First-principles data

crystal & case & method & remark & segregation energy from its most stable form, off the lattice sites beside an empty Si site, in bulk NiSi2 (negative if bound) (most stable site) [eV] \\
\hline
Mo on the Si sublattice at the Σ5 (310)[001] symmetric tilt GB of NiSi2 with the fluorite structure & 1 solute atom per 0.92 nm² & DFT-r2SCAN & not checked against measurements; the solute relaxes over 1 Å off that site & -0.53 \\